Calculated properties

the aqueous cleavage of the Ti-N bond of Ti(NH2)3-NHTi(NH2)3 (a cluster model of a nitrogen-rich nitride of Ti) by HO2⁻ (keeping its O-O bond), 3 further explicit waters, etchant at 1 mol/L, a path on which the metal first binds the new group by PBE0-D3(BJ)/SMD//B3LYP-D4 (remark: this method missed its lab check; includes the metal's uptake of water; the metal may hold too few waters; forms with a further bridge, which can be much lower, were left out) => Gibbs energy of the fourth intermediate relative to the separated reactants (with the bond whole and a new group other than water on the metal, 25 °C) -387.1 kJ/mol, Gibbs energy of the fourth transition state relative to the separated reactants (Ti-N breaks, 25 °C) -350.1 kJ/mol, Gibbs energy of the product complex relative to the separated reactants (25 °C) -377.6 kJ/mol
B–N bond cleavage in B(NH2)2–NHB(NH2)2 (cluster model of BN) by aqueous HF with H3O⁺, associative route in 1 M pre-associated etchant with 3 extra explicit solvent waters by ωB97M-V/SMD//B3LYP-D4 (remark: this method missed its lab check) => Gibbs energy of the fourth intermediate relative to the separated reactants (adduct, 25 °C) -81.9 kJ/mol, Gibbs energy of the fifth transition state relative to the separated reactants (B-N breaks, 25 °C) -30.8 kJ/mol, Gibbs energy of the product complex relative to the separated reactants (25 °C) -137.4 kJ/mol